First-principles data

Compound  Symmetry  System  Functional  Remark  Result
BaSrCa2O2Se2  P3m1  -  PBEsol  -  elastic constant C13 39.58 GPa; elastic constant C33 73.70 GPa; elastic constant C44 24.48 GPa; Poisson's ratio (Hill average) 0.326; longitudinal speed of sound in a polycrystal 4.334 km/s; transverse speed of sound in a polycrystal 2.204 km/s
Cs2Ca2SbAs  P4mm  -  r2SCAN  -  lattice constant a 5.309 Å; lattice constant c 8.591 Å; density 3.721 g/cm³; mean distance to the nearest neighbour 3.316 Å; mean distance from Sb to its 4 nearest neighbours 3.151 Å
InAl3Ga3P4Sb3  Cm  -  r2SCAN+SOC  -  theoretical band gap 0.57 eV
C3S2  Cmce  under 0.5 GPa  r2SCANh  -  theoretical band gap 2.64 eV
RuPt  P-3m1  -  PBEsol  -  phonon-limited resistivity at 300 K 14.6 μΩ cm
BePbZnCdS4  I-4  -  vdW-DF3-opt1  -  volume 21.5 Å³/atom
Nb5Mo3  P4/mmm  -  PBEsol  without LO-TO splitting  highest zone-center phonon frequency 257 cm-1
Co2NiGe2  R3m  -  HSE06  -  volume 11.7 Å³/atom
W2RhAl  I4/mmm  -  PBEsol  -  volume 14.7 Å³/atom
SnGeSi2O8  Cmm2  -  RS-DDH  -  theoretical smallest direct gap 5.513 eV
La2Pd2SnAs  P-6m2  at 2 GPa  r2SCAN  -  lattice constant a 4.476 Å; lattice constant c 8.233 Å; density 7.953 g/cm³; mean distance to the nearest neighbour 2.799 Å; mean distance from the Sn site to its 3 nearest neighbours 2.584 Å
YRhPtAu  Pmmm  -  r2SCAN  without LO-TO splitting  highest zone-center phonon frequency 193 cm-1